At the r2SCAN+rVV10 level, LiTl2SnBr6 (P21/c, no. 14) shows a Li–Br nearest-neighbor distance of 2.71 Å, a Sn–Br nearest-neighbor distance of 2.77 Å and a Tl–Br nearest-neighbor distance of 3.32 Å.
At the r2SCAN+rVV10 level, Ba2Sn3Bi4 (P-1) shows a shortest Sn–Sn distance of 2.88 Å, a Sn–Bi nearest-neighbor distance of 2.98 Å and a Ba–Bi nearest-neighbor distance of 3.63 Å.
At the DFT (r2SCAN) level, La6CuAg5 (Cmmm, no. 65) shows a La–Cu nearest-neighbor distance of 3.20 Å and a La–Ag nearest-neighbor distance of 3.23 Å.
At the r2SCAN+rVV10 level, La6Sn2GeTe3 (C2/m, no. 12) shows a La–Ge nearest-neighbor distance of 3.10 Å, a La–Sn nearest-neighbor distance of 3.20 Å and a La–Te nearest-neighbor distance of 3.28 Å.
According to DFT (r2SCAN), LaPrNd2O4Se3 (Amm2, no. 38) has a La–O nearest-neighbor distance of 2.33 Å, a Nd–O nearest-neighbor distance of 2.37 Å, a Pr–O nearest-neighbor distance of 2.37 Å and a shortest Se–Se distance of 2.49 Å.
At the r2SCAN+rVV10 level, Cs3CeNp3S8 (R-3m) shows a Np–S nearest-neighbor distance of 2.79 Å, a Ce–S nearest-neighbor distance of 2.81 Å and a Cs–S nearest-neighbor distance of 3.51 Å.
According to DFT (r2SCAN), La3IrAg (Pnma, no. 62) has a La–Ir nearest-neighbor distance of 2.64 Å and a La–Ag nearest-neighbor distance of 3.30 Å.
At the DFT (r2SCAN) level, Ca2CoAuN (P4/mmm) shows a Co–N nearest-neighbor distance of 1.77 Å, a Ca–N nearest-neighbor distance of 2.51 Å and a Ca–Au nearest-neighbor distance of 3.08 Å.
At the r2SCAN+rVV10 level, ThSe4Br6 (P-1, no. 2) shows a shortest Se–Se distance of 2.32 Å and a Th–Br nearest-neighbor distance of 2.81 Å.
At the DFT (r2SCAN) level, V2ZnC (P63/mmc) shows a V–C nearest-neighbor distance of 2.00 Å and a V–Zn nearest-neighbor distance of 2.73 Å.
At the DFT (r2SCAN) level, ZrMnCuSi2 (I-4m2, no. 119) shows a shortest Si–Si distance of 2.30 Å, a Cu–Si nearest-neighbor distance of 2.37 Å, a Mn–Si nearest-neighbor distance of 2.37 Å and a Zr–Si nearest-neighbor distance of 2.89 Å.
According to DFT (r2SCAN), Y5Se (Cm, no. 8) has an Y–Se nearest-neighbor distance of 2.88 Å and a shortest Y–Y distance of 3.40 Å.